compound; space group; system; experimental value; method; result
Sc2Ti2PSb; I4mm; -; -; r²SCAN; electronic DOS in a window of about ±0.2 eV centered on the Fermi energy 0.949 states/eV per atom
Ta3ReS6Se2; Imm2; -1.5% biaxial strain parallel to (010); -; r²SCAN; electronic DOS in a window of about ±0.4 eV centered on the Fermi energy 0.329 states/eV per atom
Mn3Fe3PtCo; P4mm; -; -; r²SCAN; "electronic DOS in a window of about ±0.2 eV centered on the Fermi energy 0.667 states/eV per atom; spin polarization around the Fermi energy -51.97 %; max. atomic spin moment ms 3.750 μ_B"
InAl2GaAs2Sb2; Cm; -; -; B3LYP; "computed minimum direct energy gap 1.372 eV; median photon energy hν for optical transitions 4.580 eV"
L10 CoPt; P4/mmm; +1% uniaxial strain along [001], other dimensions held; unstrained CoPt (phase not stated): band gap = 0 eV (metallic, no gap); GGA-PBEsol; computed band gap 0.00 eV
Na2Li2TiS2O2; C2/m; P = 8 GPa; -; GGA-PBEsol; "589 nm reflectivity 24.91 %; refractive index at 589 nm 2.758; 589 nm extinction coefficient 0.754; refractive index at 193 nm 1.932; 193 nm extinction coefficient 1.217"
HgGaSbSe; R3m; on the lattice of HgGaSbTe; -; SevenNet-l3i5 (machine-learned potential); "arithmetic mean of the Voigt and Reuss shear moduli 15.42 GPa; VRH-averaged elastic modulus E 38.47 GPa; c11 49.36 GPa; c12 16.95 GPa; c13 10.34 GPa; c33 54.31 GPa"
Sr2S3; P-1; -; -; HISS; volume 25.9 Å³ per atom
Na3LaCl6; R3; -; -; PBEsol+SOC; volume 27.2 Å³ per atom
MgScInSiO6; R3; lattice parameters set to MgAlInSiO6 values; -; r²SCAN; computed minimum direct energy gap 4.517 eV
Ge5Si3C6; Cm; +2% biaxial strain in (001), no Poisson relaxation; -; r²SCAN; "electronic DOS in a window of about ±0.4 eV centered on the Fermi energy 0.076 states/eV per atom; mean in-plane normal stress in the tension-positive convention 6.893 GPa"
cubic TiAl3; -; -; -; EAM (force field); volume 16.6 Å³ per atom
MnP-type IrSi; Pnma; +0.5% biaxial strain in the (001) plane; -; r²SCAN; "longest Ir bond length in the first coordination shell 2.565 angstrom; strain along the (001) plane normal -0.417 %"
BaPbTiNbO6; I4/mmm; P = 4.5 GPa; -; PBEsol+DMFT; "largest long-lived d-shell local moment in the paramagnetic state 0.153 μ_B; maximum instantaneous local moment of a d shell 1.454 μ_B; quasiparticle mass enhancement 1/Z 1.211"
Ni7Sn; P-6m2; lattice parameters set to Ni7Ge values; -; LDA; computed band gap 0.00 eV
Fr3KBrCl3; Amm2; -; -; r²SCAN; median photon energy hν for optical transitions 10.76 eV